{"compound": "Sr2RuS4", "space_group": "I4/mmm", "method": "WC", "atomic volume [Å³ per atom]": 22.5}
{"compound": "Co3 Ge2 S2", "space_group": "R-3m, rhombohedral", "system": "[0001]–[1-100] shear strain: +6.75%", "method": "AM05", "total magnetic moment per atom [μB per atom]": 0.00}
{"compound": "Ca3 In2 O5 Se1", "space_group": "P4/mmm, tetragonal", "method": "DFT-LDA", "atomic volume [Å³ per atom]": 15.7}
{"compound": "S1 Se3", "space_group": "C2, monoclinic", "system": "C2-ordered, unlike-pair fraction 0%", "method": "HSE06+D3", "computed electronic band gap [eV]": 2.41}
{"compound": "Cr3 Ru1 V2", "space_group": "R-3m, rhombohedral", "method": "PBEsol+DMFT", "maximum dynamically screened moment of a d shell in the paramagnetic state [Bohr magnetons]": 0.507, "largest instantaneous d-shell magnetic moment [Bohr magnetons]": 1.975, "quasiparticle mass enhancement": 1.394}
{"compound": "Al2 Ni1", "space_group": "Pnma, orthorhombic", "method": "GGA-PBEsol", "atomic volume [Å³ per atom]": 13.2}
{"compound": "B1 Ni4", "space_group": "R-3m, rhombohedral", "method": "r²SCAN", "total magnetic moment per atom [μB per atom]": 0.19}
{"compound": "Au1 In1 Pd1 Zr1", "space_group": "F-43m, cubic", "method": "MACE-MPA-0 (machine-learned potential)", "lowest ω_opt(Γ) (< 0 if imaginary) [cm^-1]": 74.93}
{"compound": "Ca2ZrPbO6", "space_group": "P21/c", "system": "on the lattice of Sr2ZrPbO6", "method": "r²SCAN", "energy at which optical absorption first reaches 10 per micrometre [eV]": 2.921, "reflectivity at 589 nm [%]": 16.63, "index of refraction n for 589 nm light": 2.377, "589 nm extinction coefficient": 0.000, "index of refraction n for 193 nm light": 2.046, "193 nm extinction coefficient": 1.311}
{"compound": "Ga1 N6 Sc5", "space_group": "C2/m, monoclinic", "method": "HSE", "shortest bond length from Sc to its first coordination sphere [Å]": 2.219, "distance from Sc to its farthest first-shell neighbor [Å]": 2.251}
{"compound": "P2 Te3", "space_group": "C2/m, monoclinic", "method": "vdW-DF2", "G_VRH [GPa]": 13.06, "modulus of elasticity (Hill average) [GPa]": 33.56, "VRH Poisson's ratio": 0.285}
{"compound": "Cd3 Mg4 Mn1 S4 Te4", "space_group": "Cm, monoclinic", "method": "r²SCAN", "directional harmonic mean hole mass ⟨1/mh*⟩⁻¹ [m₀]": 0.485, "maximum atom-resolved spin moment [Bohr magnetons]": 4.415}